Calculated properties

crystal  case  theory  remark  result
germanium vacancy (V_Ge) in the vicinity of the Ge(001)-GeO₂ interface  2.1 Å into the Ge from interface 1, at a site bonded to 4 Ge  HSE06 hybrid DFT  one site in one model; one charge is only metastable; the defect moves or rebonds away from this site; includes a wider rearrangement of the stack; its rebonding leaves an atom further out short of a bond; not converged with the cell's size; this method missed its lab check  trap energy ET − EV for the -2/-4 transition, referenced to the Ge valence band 1.13 eV; Ec − E(-2/-4), Ge -0.46 eV; thermodynamic charge-state transition energy (-2/-4) measured from the valence band top of amorphous GeO₂ 4.67 eV; (-2/-4) charge transition level below the CBM of amorphous GeO₂ 0.52 eV
interstitial O near the Ge(001)/Al₂O₃ interface  0.1 Å into the amorphous Al2O3 from interface 2, the lower (001) face of Ge against Al2O3, bonded to 1 Al + 2 Ge at charge 0, bonded to 2 Ge at charge -2  HSE06 hybrid DFT  one site in one model; one charge is only metastable; includes a wider rearrangement of the stack; its rebonding leaves an atom further out short of a bond; the defect moves or rebonds away from this site; not converged with the cell's size; this method missed its lab check  trap energy ET − EV for the 0/-1 transition, referenced to the Ge valence band 1.90 eV; Ec − E(0/-1), Ge -1.23 eV; thermodynamic charge-state transition energy (0/-1) measured from the valence band top of amorphous Al₂O₃ 4.15 eV; (0/-1) charge transition level below the CBM of amorphous Al₂O₃ 1.28 eV; trap energy ET − EV for the 0/-2 transition, referenced to the Ge valence band 1.17 eV; Ec − E(0/-2), Ge -0.51 eV
a Ge vacancy near the interface of HfO2 on Ge(001)  1.8 Å into the Ge from interface 1, the upper (001) face of Ge against HfO2, at a site bonded to 4 Ge  TASK  one site in one model; one charge is only metastable; the defect moves or rebonds away from this site; includes a wider rearrangement of the stack; the same calculation in HSE06 missed its lab check  trap energy ET − EV for the +4/+3 transition, referenced to the Ge valence band -0.28 eV; trap energy ET − EV for the +3/+2 transition, referenced to the Ge valence band -0.01 eV